{"formula": "Nd7Pt3", "sg": "P63mc", "xc": "r2SCAN", "Nd 5d partial density of states at the Fermi level per eV per Nd atom": 1.29, "Pt 5d partial density of states at the Fermi level per eV per Pt atom": 0.16}
{"formula": "monoclinic neodymium orthoniobate", "xc": "r2SCAN", "B_0 [GPa]": 125}